crystal & symmetry & method & density [g/cc] \\
\hline
C$_{10}$H$_{7}$F$_{3}$O$_{3}$ & P-1, #2 & r2SCAN+rVV10 & 1.74 \\